Q: What does rev-vdW-DF2 give for CH3F on the Ru/Si-terminated CsCl-type RuSi(110) surface?
A: The C-H bond length within the adsorbate is 1.10 Å and the C-F bond length within the adsorbate is 1.41 Å.

Task: estimate the rev-vdW-DF2 result for SiCl3CH3_ads on nickel (111).
Answer: C-H bond length within the adsorbate 1.10 Å, C-Si bond length within the adsorbate 1.84 Å and longest Si-Cl bond length within the adsorbate 2.07 Å

Q: What does rev-vdW-DF2 give for Ni(CH2CHCH2)2 adsorbate on Ni-terminated δ-Ni2Si(100) (lattice axes b < a < c)?
A: The C-H bond length within the adsorbate is 1.15 Å.

Q: What does rev-vdW-DF2 give for Al(C2H5)2(acac)* on Al–Rh-terminated RhAl(110) (acac: acetylacetonate)?
A: The C-H bond length within the adsorbate is 1.15 Å, the longest Al-O bond length within the adsorbate is 1.87 Å and the longest C-O bond length within the adsorbate is 1.46 Å.

Task: estimate the rev-vdW-DF2 result for Rh(C2H4)2(acac)/Rh(211) (acac: acetylacetonate).
Answer: C-H bond length within the adsorbate 1.16 Å, longest Rh-O bond length within the adsorbate 2.23 Å and longest C-O bond length within the adsorbate 1.35 Å

Q: What does rev-vdW-DF2 give for CH4 adsorbed on Al-terminated θ-CuAl2(001) precovered with 8.2 CH3 per nm² (1.46 nm² cell)?
A: The C-H bond length within the adsorbate is 1.10 Å.

Task: estimate the rev-vdW-DF2 result for MoO(PhMe) adsorbed on Mo(110).
Answer: C-H bond length within the adsorbate 1.16 Å and Mo-O bond length within the adsorbate 2.07 Å